With PBEsol ΔSCF on r²SCAN+rVV10 geometries, we obtain for a C atom (in CH3O; bonded to 3 H and O) of reacted MeOH (split into CH3O (on C) and H (on C)) on unpassivated diamond (100) 2×1 with symmetric dimers (adsorption density 0.99 nm⁻²) (remark: other products may be lower) a binding energy E<sub>b</sub> of the carbon 1s level with respect to the vacuum level of the surface without adsorbates (calibrated to one measured line) of 291.63 eV and an E<sub>B</sub>(C 1s) − E<sub>B</sub>(substrate C 1s) of 0.56 eV.